HfCl₄ adsorbed on bare α-quartz SiO₂(0001) with siloxane-bridge termination, coverage 0.70 per nm², intact; CCSD(T)-corrected RPA+rSE//r2SCAN+rVV10 (remark: not checked against measurements); adsorption energy (negative if bound): -0.35 eV